Computed values

Within DFT-r2SCAN, orthorhombic YRhO3 (Pnma, orthorhombic) (T = 600 K) is found to have a wavenumber below which modes carry 50% of the heat in a polycrystal with 100 nm grains of 96 cm-1 and a wavenumber below which modes carry 90% of the heat in a polycrystal with 100 nm grains of 426 cm-1.
Within DFT-r2SCAN, rhombohedral AlCmO3 (R-3c, rhombohedral) (T = 300 K) is found to have a wavenumber below which modes carry 50% of the heat in a polycrystal with 100 nm grains of 213 cm-1 and a wavenumber below which modes carry 90% of the heat in a polycrystal with 100 nm grains of 494 cm-1.
Within r2SCAN+rVV10, Na3BaSr2Sb3 (Amm2) (at 600 K) is found to have a wavenumber below which modes carry 50% of the heat in a polycrystal with 100 nm grains of 46 cm-1 and a wavenumber below which modes carry 90% of the heat in a polycrystal with 100 nm grains of 85 cm-1.
orthorhombic YCuO3 (Pbcm, orthorhombic) (T = 300 K) was studied in DFT-r2SCAN, where its wavenumber below which modes carry 50% of the heat in a polycrystal with 100 nm grains equals 96 cm-1 and its wavenumber below which modes carry 90% of the heat in a polycrystal with 100 nm grains equals 247 cm-1.
Within r2SCAN+U, triclinic Ca2Cr3O8 (P-1, triclinic) (T = 600 K) is found to have a wavenumber below which modes carry 50% of the heat in a polycrystal with 100 nm grains of 97 cm-1 and a wavenumber below which modes carry 90% of the heat in a polycrystal with 100 nm grains of 256 cm-1.
Within r2SCAN+U, Cd2Mn3O8 (C2/m) (at 600 K) is found to have a wavenumber below which modes carry 50% of the heat in a polycrystal with 100 nm grains of 81 cm-1 and a wavenumber below which modes carry 90% of the heat in a polycrystal with 100 nm grains of 357 cm-1.
Within DFT-r2SCAN, orthorhombic CaMg3O4 (Pmmm, orthorhombic) (T = 300 K) is found to have a wavenumber below which modes carry 50% of the heat in a polycrystal with 100 nm grains of 159 cm-1 and a wavenumber below which modes carry 90% of the heat in a polycrystal with 100 nm grains of 388 cm-1.
Ce2AuP2O (P-1) (at 600 K) was studied in DFT-r2SCAN, where its wavenumber below which modes carry 50% of the heat in a polycrystal with 100 nm grains equals 43 cm-1 and its wavenumber below which modes carry 90% of the heat in a polycrystal with 100 nm grains equals 122 cm-1.
Within DFT-r2SCAN, monoclinic Mg4NF5 (C2/m, monoclinic) (T = 300 K) is found to have a wavenumber below which modes carry 50% of the heat in a polycrystal with 100 nm grains of 131 cm-1 and a wavenumber below which modes carry 90% of the heat in a polycrystal with 100 nm grains of 447 cm-1.
triclinic Cs3MnO3 (P-1, triclinic) (T = 300 K) was studied in r2SCAN+U, where its wavenumber below which modes carry 50% of the heat in a polycrystal with 100 nm grains equals 39 cm-1 and its wavenumber below which modes carry 90% of the heat in a polycrystal with 100 nm grains equals 462 cm-1.
Within r2SCAN+U, Cu2NiO3 (Pmmn) (at 600 K) is found to have a wavenumber below which modes carry 50% of the heat in a polycrystal with 100 nm grains of 104 cm-1 and a wavenumber below which modes carry 90% of the heat in a polycrystal with 100 nm grains of 263 cm-1.
Within DFT-r2SCAN, cubic Cu6SnWSe8 (F-43m, cubic) (T = 300 K) is found to have a wavenumber below which modes carry 50% of the heat in a polycrystal with 100 nm grains of 34 cm-1 and a wavenumber below which modes carry 90% of the heat in a polycrystal with 100 nm grains of 73 cm-1.
triclinic ZnNiF4 (P-1, triclinic) (T = 300 K) was studied in r2SCAN+U, where its wavenumber below which modes carry 50% of the heat in a polycrystal with 100 nm grains equals 67 cm-1 and its wavenumber below which modes carry 90% of the heat in a polycrystal with 100 nm grains equals 237 cm-1.
Within r2SCAN+U, PrCrTeO6 (P-31c) (at 600 K) is found to have a wavenumber below which modes carry 50% of the heat in a polycrystal with 100 nm grains of 83 cm-1 and a wavenumber below which modes carry 90% of the heat in a polycrystal with 100 nm grains of 329 cm-1.
MoTe2 (P-6m2) (at 600 K) was studied in r2SCAN+rVV10, where its wavenumber below which modes carry 50% of the heat in a polycrystal with 100 nm grains equals 61 cm-1 and its wavenumber below which modes carry 90% of the heat in a polycrystal with 100 nm grains equals 99 cm-1.
monoclinic Y3ONSe2 (C2/m, monoclinic) (T = 600 K) was studied in DFT-r2SCAN, where its wavenumber below which modes carry 50% of the heat in a polycrystal with 100 nm grains equals 84 cm-1 and its wavenumber below which modes carry 90% of the heat in a polycrystal with 100 nm grains equals 202 cm-1.
Within DFT-r2SCAN, hexagonal NdPO4 (T = 300 K) is found to have a wavenumber below which modes carry 50% of the heat in a polycrystal with 100 nm grains of 67 cm-1 and a wavenumber below which modes carry 90% of the heat in a polycrystal with 100 nm grains of 208 cm-1.
Within r2SCAN+rVV10, triclinic MnIn2SeS3 (P1, triclinic) (T = 600 K) is found to have a wavenumber below which modes carry 50% of the heat in a polycrystal with 100 nm grains of 38 cm-1 and a wavenumber below which modes carry 90% of the heat in a polycrystal with 100 nm grains of 72 cm-1.
Within DFT-r2SCAN, aluminogermanate sodalite Li4Al3Ge3O12I (T = 300 K) is found to have a wavenumber below which modes carry 50% of the heat in a polycrystal with 100 nm grains of 79 cm-1 and a wavenumber below which modes carry 90% of the heat in a polycrystal with 100 nm grains of 167 cm-1.
scheelite-type GdVO4 (T = 600 K) was studied in DFT-r2SCAN, where its wavenumber below which modes carry 50% of the heat in a polycrystal with 100 nm grains equals 80 cm-1 and its wavenumber below which modes carry 90% of the heat in a polycrystal with 100 nm grains equals 355 cm-1.
tetragonal AuAlSe2 (P42/m, tetragonal) (T = 300 K) was studied in r2SCAN+rVV10, where its wavenumber below which modes carry 50% of the heat in a polycrystal with 100 nm grains equals 41 cm-1 and its wavenumber below which modes carry 90% of the heat in a polycrystal with 100 nm grains equals 189 cm-1.
Within DFT-r2SCAN, monoclinic Cu2CdSnSe2S2 (C2, monoclinic) (T = 300 K) is found to have a wavenumber below which modes carry 50% of the heat in a polycrystal with 100 nm grains of 36 cm-1 and a wavenumber below which modes carry 90% of the heat in a polycrystal with 100 nm grains of 77 cm-1.
Within r2SCAN+U, rhombohedral Ga2AlCrO6 (R3, rhombohedral) (T = 300 K) is found to have a wavenumber below which modes carry 50% of the heat in a polycrystal with 100 nm grains of 120 cm-1 and a wavenumber below which modes carry 90% of the heat in a polycrystal with 100 nm grains of 290 cm-1.
Within DFT-r2SCAN, 6H-ZnSe (P63mc, hexagonal) (T = 300 K) is found to have a wavenumber below which modes carry 50% of the heat in a polycrystal with 100 nm grains of 67 cm-1 and a wavenumber below which modes carry 90% of the heat in a polycrystal with 100 nm grains of 131 cm-1.
VSb(PO4)2 (P21/m) (at 300 K) was studied in r2SCAN+U, where its wavenumber below which modes carry 50% of the heat in a polycrystal with 100 nm grains equals 67 cm-1 and its wavenumber below which modes carry 90% of the heat in a polycrystal with 100 nm grains equals 260 cm-1.
orthorhombic HgZnS2 (Pmc21, orthorhombic) (T = 300 K) was studied in DFT-r2SCAN, where its wavenumber below which modes carry 50% of the heat in a polycrystal with 100 nm grains equals 68 cm-1 and its wavenumber below which modes carry 90% of the heat in a polycrystal with 100 nm grains equals 137 cm-1.
orthorhombic Gd2TiO5 (Pnma, orthorhombic) (T = 300 K) was studied in DFT-r2SCAN, where its wavenumber below which modes carry 50% of the heat in a polycrystal with 100 nm grains equals 75 cm-1 and its wavenumber below which modes carry 90% of the heat in a polycrystal with 100 nm grains equals 346 cm-1.
Within DFT-r2SCAN, sodalite-type Cd4Al6O12Te (T = 600 K) is found to have a wavenumber below which modes carry 50% of the heat in a polycrystal with 100 nm grains of 50 cm-1 and a wavenumber below which modes carry 90% of the heat in a polycrystal with 100 nm grains of 350 cm-1.
Within r2SCAN+U, monoclinic La2CoCrO6 (P21/c, monoclinic) (T = 300 K) is found to have a wavenumber below which modes carry 50% of the heat in a polycrystal with 100 nm grains of 79 cm-1 and a wavenumber below which modes carry 90% of the heat in a polycrystal with 100 nm grains of 305 cm-1.
orthorhombic Lu2TiO5 (Pnma, orthorhombic) (T = 600 K) was studied in DFT-r2SCAN, where its wavenumber below which modes carry 50% of the heat in a polycrystal with 100 nm grains equals 63 cm-1 and its wavenumber below which modes carry 90% of the heat in a polycrystal with 100 nm grains equals 354 cm-1.
Within DFT-r2SCAN, half-Heusler TiPdSn (T = 600 K) is found to have a wavenumber below which modes carry 50% of the heat in a polycrystal with 100 nm grains of 71 cm-1 and a wavenumber below which modes carry 90% of the heat in a polycrystal with 100 nm grains of 132 cm-1.
Within DFT-r2SCAN, orthorhombic Ba4InSbO8 (Cmmm, orthorhombic) (T = 600 K) is found to have a wavenumber below which modes carry 50% of the heat in a polycrystal with 100 nm grains of 58 cm-1 and a wavenumber below which modes carry 90% of the heat in a polycrystal with 100 nm grains of 346 cm-1.